Calculated properties

GaAl2P3 in C222, -3% biaxial strain in the (010) plane, other dimensions held
functional: PET-MAD-S 1.6+D3(BJ) (machine-learned potential)
strain-induced change in total energy: 22.71 meV/atom
average in-plane stress (σxx + σyy)/2 (tensile > 0): -6.457 GPa

Sr2MgGe2O7 in P-421m, -0.5% uniaxial strain along [001]
functional: r2SCAN
strain-induced change in total energy: 0.204 meV/atom
uniaxial stress (tension positive): -0.584 GPa

Ga₅AlN₆ in Cm, -3.6% equibiaxial strain in (001), other strain components zero
functional: GFN1-xTB (tight binding)
strain-induced change in total energy: 25.89 meV/atom
average in-plane stress (σxx + σyy)/2 (tensile > 0): -9.715 GPa

15R-SiC in R3m, +1.5% equibiaxial strain in (0001), other strain components zero
functional: Tersoff (force field)
strain-induced change in total energy: 8.519 meV/atom
average in-plane stress (σxx + σyy)/2 (tensile > 0): 8.523 GPa

TaNb2N3 in Amm2, -2% uniaxial strain along [100]
functional: MACE-MPA-0 (machine-learned potential)
strain-induced change in total energy: 5.960 meV/atom
uniaxial stress (tension positive): -8.764 GPa

WMoN in P2/m, applied [010]–[100] shear of +1.5%
functional: MACE-MPA-0 (machine-learned potential)
strain-induced change in total energy: 0.723 meV/atom
shear stress σs: 1.295 GPa

Cd₆SeSTe₄ in P3, under uniaxial strain of +1.2% in the [11̄00] direction
functional: Stillinger-Weber (force field)
strain-induced change in total energy: 0.871 meV/atom
uniaxial stress (tension positive): 0.742 GPa

BaPbZr₂O₆ in Pmm2, applied [001]–[100] shear of +2.25%
functional: PBE
strain-induced change in total energy: 1.208 meV/atom
shear stress σs: 1.153 GPa

Ge₂STe in Pm, applied [001]–[010] shear of +1.5%
functional: PBEsol
strain-induced change in total energy: 0.174 meV/atom
shear stress σs: 0.156 GPa

HfSnSe3Te in Cm, +3% biaxial strain in the (100) plane
functional: PBE+D3(BJ)
remark: doubtful
strain-induced change in total energy: 12.92 meV/atom

BaSrTi2O6 in Imm2, +2.4% biaxial strain in the (010) plane
functional: rigid-ion Morse (force field)
remark: doubtful
strain-induced change in total energy: 9.472 meV/atom
average in-plane stress (σxx + σyy)/2 (tensile > 0): 4.929 GPa

TiSi3O8 in C2/m, +2.25% biaxial strain in the (010) plane, other dimensions held
functional: SevenNet-0+D3(BJ) (machine-learned potential)
strain-induced change in total energy: 14.97 meV/atom
average in-plane stress (σxx + σyy)/2 (tensile > 0): 11.57 GPa